Ta-Mo compound Ta<sub>5</sub>Mo<sub>3</sub> (R32) by PBEsol+SOC → density of states N(E) averaged over approximately E<sub>F</sub> ± 0.2 eV 1.082 states/eV per atom
Ni-Cu-Sn compound NiCuSn<sub>3</sub> (P3m1) by r2SCAN → density of states N(E) averaged over approximately E<sub>F</sub> ± 0.2 eV 0.464 states/eV per atom
Rh-Cu compound RhCu (Pmma), +2.4% axial strain in the [010] direction by PBE+D2 → density of states N(E) averaged over approximately E<sub>F</sub> ± 0.2 eV 1.463 states/eV per atom, mean Fermi velocity ⟨v<sub>F</sub>⟩ 2.322 10⁵ m/s, spin polarization near the Fermi level -8.19 %, maximum spin magnetic moment on a single atom 0.502 Bohr magnetons
SbBN<sub>2</sub> (Pmmn) by LDA → density of states N(E) averaged over approximately E<sub>F</sub> ± 0.2 eV 0.279 states/eV per atom
hexagonal molybdenum monophosphide by PBEsol → density of states N(E) averaged over approximately E<sub>F</sub> ± 0.2 eV 0.385 states/eV per atom, mean Fermi velocity ⟨v<sub>F</sub>⟩ 6.294 10⁵ m/s, free-carrier plasma energy averaged over all directions 5.546 eV, ab-plane unscreened plasma frequency 5.250 eV, Drude ħω_p (c-axis component) 6.096 eV, directionally averaged resistivity–mean free path product 11.06 10⁻¹⁶ Ω m²
Mg-Y-Ni-Au compound MgY<sub>2</sub>NiAu (Cmmm) by revPBE → density of states N(E) averaged over approximately E<sub>F</sub> ± 0.2 eV 0.779 states/eV per atom
hafnium zirconium chromium nitride (HfZr<sub>2</sub>CrN<sub>4</sub>) (C2/m), cell parameters taken from HfZr<sub>2</sub>TiN<sub>4</sub> by r2SCAN → density of states N(E) averaged over approximately E<sub>F</sub> ± 0.2 eV 0.348 states/eV per atom, spin polarization near the Fermi level 11.31 %, maximum spin magnetic moment on a single atom 2.597 Bohr magnetons
CdAu2Sn (F-43m) by LDA → density of states N(E) averaged over approximately E<sub>F</sub> ± 0.2 eV 0.357 states/eV per atom, mean Fermi velocity ⟨v<sub>F</sub>⟩ 11.56 10⁵ m/s
NaCl-type scandium monoselenide by SCAN → density of states N(E) averaged over approximately E<sub>F</sub> ± 0.2 eV 0.610 states/eV per atom, mean Fermi velocity ⟨v<sub>F</sub>⟩ 6.594 10⁵ m/s
Cu (copper) (Fm-3m) by SCAN → density of states N(E) averaged over approximately E<sub>F</sub> ± 0.2 eV 0.283 states/eV per atom, mean Fermi velocity ⟨v<sub>F</sub>⟩ 11.46 10⁵ m/s, isotropic shear modulus μ (Hill approximation) 62.94 GPa, E<sub>VRH</sub> 167.9 GPa, elastic tensor component C<sub>11</sub> 219.6 GPa, elastic tensor component C<sub>12</sub> 143.3 GPa [experimental value: shear modulus = 48 GPa (bulk), Young's modulus = 130 GPa (fcc, 298 K), C11 = 168.3 GPa (single crystal, 298 K), C12 = 122 GPa (cubic, 298 K)]
Ba-Hg-Pb compound BaHgPb (C2/m), +1.5% (001) biaxial strain by PBEsol → density of states N(E) averaged over approximately E<sub>F</sub> ± 0.2 eV 0.248 states/eV per atom, strain energy 2.927 meV atom⁻¹, mean in-plane normal stress in the tension-positive convention 1.055 GPa
Pb3Si7 (R3m) by LDA → density of states N(E) averaged over approximately E<sub>F</sub> ± 0.2 eV 0.069 states/eV per atom
Al4TeSeP2 (Fmm2), at 3 GPa by PBE → density of states N(E) averaged over approximately E<sub>F</sub> ± 0.2 eV 0.327 states/eV per atom
Tl<sub>2</sub>CO (P3m1), cell parameters taken from In<sub>2</sub>CO by PBEsol → density of states N(E) averaged over approximately E<sub>F</sub> ± 0.2 eV 0.185 states/eV per atom, mean Fermi velocity ⟨v<sub>F</sub>⟩ 5.634 10⁵ m/s
C15 HfV2 (Fd-3m) by PBEsol → density of states N(E) averaged over approximately E<sub>F</sub> ± 0.2 eV 2.221 states/eV per atom
TiNb4C2N3 (R-3m), at 5 GPa by vdW-DF-cx → density of states N(E) averaged over approximately E<sub>F</sub> ± 0.2 eV 0.382 states/eV per atom